Calculated properties

Al1 As4 B1 Ga2 (R3m)
functional: r2SCAN+SOC
theoretical bandgap energy: 0.3 eV

Ag1 Ni2 Sn1 (P63/mmc)
functional: PBEsol
electrical resistivity at 300 K: 9 μΩ·cm

Al1 In3 Se6 (R3)
functional: HSE06
theoretical bandgap energy: 0.5 eV

Ag1 Cu1 Mg2 Sb2 (P-4m2)
functional: r2SCAN
mean atomic volume: 21 Å³/atom

S2 Sn3 Te1 (P-3m1)
functional: PBEsol
remark: without LO-TO splitting
highest phonon wavenumber at q = 0 (without LO–TO splitting): 219 1/cm

Rb2PbCd2Se4 (C2/m)
functional: HSE06
formation energy from the elements: -0.9 eV atom⁻¹

Ge1 Si6 Sn3 (R3m)
functional: r2SCAN
formation energy from the elements: 0.1 eV atom⁻¹

Bi1 K2 La1 Te4 (P2/m)
functional: PET-MAD-S 1.6 (machine-learned potential)
Hill-averaged shear modulus GH: 15.47 GPa
polycrystalline Young's modulus (Hill): 39.03 GPa
Poisson's ratio (Hill): 0.261
longitudinal acoustic velocity (polycrystalline average): 3.058 km/s
polycrystalline shear wave velocity: 1.739 km/s
elastic Debye temperature θD: 171.2 K